DFT results

## LaAu2ZnGa [I-4m2], Ag on the Au site, site fraction 1/10
PET-OMat-S (machine-learned potential) results
remark: doubtful: it relaxed to a cell whose proportions differ from the given one's by over 8%
ΔE_sub: 0.82 eV

## Mg6ZrSc7 [Amm2]
PET-MAD-S 1.6 (machine-learned potential) results
Debye temperature (elastic): 360.9 K

## ZnGa2SiAs4 [I-42m], In on the Ga site, site fraction 1/10
LDA results
remark: doubtful: it includes the strain energy of another functional's geometry
ΔE_sub: 0.36 eV

## Ba5V5O14 [P-3m1], F on the O site (2-fold site), site fraction 1/14
HSE06 results
remark: doubtful
total spin magnetic moment of the cell: 2 μB
maximum local spin moment: 2.268 μB

## Rh5Pt4 [I4/mmm]
MS1 results
remark: doubtful: it includes the strain energy of another functional's geometry
E_form: -0.03 eV per atom

## chalcopyrite-type CuPN2, Cr on the P site, site fraction 1/8
r²SCAN results
calculated widest band gap in the vicinity of the Fermi level: 0.728 eV
calculated gap between the highest occupied and lowest unoccupied levels: 0.162 eV

## YTlGeBr6 [P312], (11-20) surface, d_slab = 10.8 Å
r²SCAN results
ionization potential (IP): 6.70 eV

## Si5C [P2/m], neutral Si-site vacancy (site 5 of 5), Si-rich environment, 48 atoms per supercell
r²SCAN results
ΔEf: 1.51 eV

## KCN4HO5 [Cc]
LAK results
calculated widest band gap in the vicinity of the Fermi level: 3.336 eV
calculated gap between the highest occupied and lowest unoccupied levels: 3.336 eV

## HfZrN2O [I4mm], neutral Zr-site vacancy, cell size N_atoms = 25
PBEsol results
remark: doubtful: the moment doesn't fit the electron count, so bands are partly filled on this k-mesh
total spin magnetic moment of the cell: 2.938 μB
maximum local spin moment: 0.371 μB

## SrCuGaSi2 [I-4m2], (1 0 0) surface, d_slab = 4.3 Å
HSEsol results
remark: doubtful
electronic density of states near the Fermi level (within about 0.2 eV): 0.473 states/eV per atom

## LaFeSi [P4/nmm]
PBEsol results
electronic density of states near the Fermi level (within about 0.4 eV): 0.915 states/eV per atom

## InGaB2P4 [Amm2], neutral interstitial Ga, cell size N_atoms = 32
HSE06 results
calculated gap between the highest occupied and lowest unoccupied levels: 0.000 eV

## IrCuAl6 [P4/mmm], Mn substituting for Cu, 1 in 4
PBEsol+DMFT results
largest local d moment surviving at long times in the paramagnet: 1.937 μB
largest instantaneous d-electron local moment: 2.583 μB

## AuInBi [P6_3mc], (11-20) surface, d_slab = 9.0 Å
r²SCAN results
electronic density of states near the Fermi level (within about 0.2 eV): 0.308 states/eV per atom

## Co3Ag2Cu3 [Cm], neutral Cu-site vacancy (next to 2 Ag, 6 Co and 4 Cu), supercell size: 24 atoms, reference: pure elements
HSE06 results
remark: doubtful: it includes the strain energy of another functional's geometry
ΔEf: 0.30 eV

## Hf2TaMoSi2 [Pmn2_1], (1 0 0) surface, d_slab = 5.3 Å
r2SCAN+SOC results
WF: 3.91 eV

## HfW3C4 [C2/m], (0 1 0) surface, d_slab = 4.7 Å
HSEsol+SOC results
remark: doubtful: it includes the strain energy of another functional's geometry
specific surface energy: 3.35 J m-2

## Cu6GaGe [Pmm2]
optB88-vdW results
remark: doubtful: it includes the strain energy of another functional's geometry
mixing enthalpy with respect to Pmmn Cu3Ge and Pmmn Cu3Ga: 2.569 meV per atom

## NiC2N2S2 [C2/m], neutral N-on-S antisite, supercell size: 42 atoms, reference: pure elements
rVV10 results
ΔEf: 1.71 eV

## Ca5AuZn4 [P4/mmm]
PBEsol results
volume: 23.4 A^3/atom

## Co2AlSi2 [C2/m]
PBEsol results
calculated energy gap: 0.00 eV

## Ni2Ge [P63/mmc], Au substituting for Ni (14-fold site), 1 in 24
r²SCAN results
unit-cell edge length a: 4.002 angstrom
c lattice constant: 5.084 angstrom
average bond length at the dopant site (14 nearest neighbors): 2.681 angstrom
change in average atomic volume: 2.167 %

## Y2CrMnO6 [P21/c], (010) surface, 5.6 Å film
r2SCAN+rVV10 results
remark: not the ground state
net magnetic moment μ: 0.70 Bohr magnetons per atom

## Ru3Co3Rh2 [Pmm2]
BEEF-vdW results
remark: doubtful: it includes the strain energy of another functional's geometry
E_form: 0.08 eV per atom

## Mn2GeBr6 [C2/m], two-dimensional (2D) nanosheet, number of layers: 2
LDA+U results
ionization potential (IP): 6.48 eV

## VPtS2Se2 [C2/m], sheet, 1 layer
LDA results
net magnetic moment μ: 0.06 Bohr magnetons per atom

## Pd13Sn2 [P-1], (1 0 0) surface, d_slab = 9.0 Å
HSE06 results
electronic density of states near the Fermi level (within about 0.2 eV): 0.508 states/eV per atom

## SrRu2Ge2 [I4/mmm], (1 0 0) surface, d_slab = 6.4 Å
TASK results
electronic density of states near the Fermi level (within about 0.2 eV): 0.493 states/eV per atom

## Ca3InO [P6_3/mmc], (11-20) surface, d_slab = 13.7 Å
PBEsol results
electronic density of states near the Fermi level (within about 0.2 eV): 0.688 states/eV per atom

## AgCuAsO4 [I-4]
PBEsol+DMFT results
largest local d moment surviving at long times in the paramagnet: 0.887 μB
largest instantaneous d-electron local moment: 0.961 μB

## HfGa2Al3 [P-4m2]
r2SCAN+D3(BJ)-ATM results
electronic density of states near the Fermi level (within about 0.4 eV): 0.348 states/eV per atom